{"compound": "Ge6Si5C3", "space_group": "Cm", "system": "at 6 GPa", "method": "GFN1-xTB (tight binding)", "near-Fermi-level density of states (DOS, window half-width ≈ 0.4 eV) [states/eV per atom]": 0.095}
{"compound": "Cd6SSeTe4", "space_group": "Cm", "method": "MACE-MPA-0 (machine-learned potential)", "remark": "without LO-TO splitting", "highest optical phonon frequency at Γ [cm⁻¹]": 266}
{"compound": "neptunium triiodide (NpI3)", "system": "two-dimensional (2D) nanosheet", "method": "HISS", "E_vac − E_CBM [eV]": 3.69}
{"compound": "Pb2Hg4SSe5", "space_group": "P3m1", "method": "hybrid DFT (HSE06)", "mean atomic volume [A^3/atom]": 31.8}
{"compound": "C6H7NO3", "space_group": "P21/m", "method": "r²SCAN+D3(BJ)", "remark": "doubtful: two programs disagree under rVV10", "b-axis lattice constant [Å]": 6.094}
{"compound": "MoW3Rh8", "space_group": "P-1", "method": "hybrid DFT (HSE06)", "remark": "doubtful: it includes the strain energy of another functional's geometry", "formation energy [eV/atom]": -0.31}
{"compound": "AlSc4N5", "space_group": "I4/m", "method": "DFT (r2SCAN)", "directional harmonic mean hole mass ⟨1/m_h*⟩⁻¹ [m_0]": 0.385, "G_Hill [GPa]": 163.7, "Young's modulus (Voigt–Reuss–Hill average) [GPa]": 392.9, "single-crystal elastic constant C11 [GPa]": 422.1, "single-crystal elastic constant C12 [GPa]": 119.8}
{"compound": "Hg3BeS4", "space_group": "Amm2", "method": "DFT (r2SCAN)", "average electron effective mass [m_0]": 0.10}
{"compound": "Ag5F4I", "space_group": "I4/m", "system": "+2.25% biaxial strain in the (001) plane, other dimensions held", "method": "hybrid DFT (HSE06)", "average nearest-neighbour interatomic distance [Å]": 2.383, "shortest I–neighbor distance in the first coordination shell [Å]": 2.748, "maximum first-shell I–neighbour separation r_max [Å]": 2.869}
{"compound": "potassium hypomanganate (K3MnO4)", "space_group": "I-42m", "method": "DFT (r2SCAN)", "mean atomic volume [A^3/atom]": 18.3}
{"compound": "LiNbIrAl", "space_group": "P4/nmm", "method": "RPA@r²SCAN", "energy relative to the F-43m ordering [meV atom⁻¹]": 435.2}
{"compound": "Al2Ga2N3As", "space_group": "P3m1", "method": "RPA@r²SCAN", "formation energy [eV/atom]": -0.61}